At the MACE-MPA-0 (machine-learned potential) level, Nb5V3Pd (#44) shows a heat of formation of -0.1 eV/atom.

According to DFT (r2SCAN), KScO2 (#194) has a heat of formation of -3.0 eV/atom.

According to r2SCAN+D3(BJ), ordered InP0.5Sb0.5 (#122) has a heat of formation of -0.3 eV/atom.

At the hybrid DFT (HSE06) level, SrMnTeO6 (#149) shows a heat of formation of -1.8 eV/atom.